formula & case & functional & remark & result \\
\hline
isolated slab with 8 metal-atom layers built from bulk ferroelectric Pca21 HfO$_2$ in the (011) orientation & polar axis c, bare, faces named by its polarization as cut & PBEsol on r2SCAN+rVV10 geometries & not checked against measurements & E(parent bulk) − E(monoclinic P21/c bulk) 60.0 meV per cation \\
nonpolar o-phase (Pbcn) ZrO$_2$ (100) film with 4 layers of metal ions and vacuum on both sides & indexed on a 5.0 × 5.6 × 5.2 Å cell, bare & r2SCAN+rVV10 & not checked against measurements & E(parent bulk) − E(monoclinic P21/c bulk) 142.5 meV per cation \\
a free-standing (101) film of 7 cation layers cut from polar orthorhombic (Pca21) Hf0.5Zr0.5O2 & polar axis c, Hf and Zr in alternate planes, bare & PBEsol on r2SCAN+rVV10 geometries & not checked against measurements & E(parent bulk) − E(monoclinic P21/c bulk) 55.2 meV per cation; vacuum-level shift on going from the negatively to the positively polarised face -1.77 eV \\